DFT results

Calculations on an In atom (bonded to 6 O at 2.09 to 2.42 Å) in amorphous InGaZnO4 of low density (4.75 g/cm³) (defect-free, quenched sample 2) with HSE06 on r2SCAN geometries (remark: such values missed their lab check, which had only other elements; a learned potential made the glass) yield a quadrupole coupling C_Q of ¹¹⁵In of -298 MHz.